Simulation summary

| Crystal | Space group | Functional | Remark | Bulk elastic modulus [GPa] |
|---|---|---|---|---|
| Sr3AsIBr2 | No. 123 | PBEsol | - | 31 |
| Rh2PdAl3 | P4/mmm | PBEsol | - | 196 |
| La2CoCuC | No. 123 | PBEsol | - | 97 |
| Fe6PbSi | No. 123 | r²SCAN | doubtful: it relaxed to a cell whose proportions differ from the given one's by over 8% | 146 |
| BaSrPCl | No. 160 | PBEsol | - | 32 |
| BaCaAuP | No. 216 | WC | - | 51 |
| Li2BeSiSe4 | I-4 | PET-OMAD-S (machine-learned potential) | - | 42 |
| Ca4TeSF4 | No. 12 | PBEsol | - | 44 |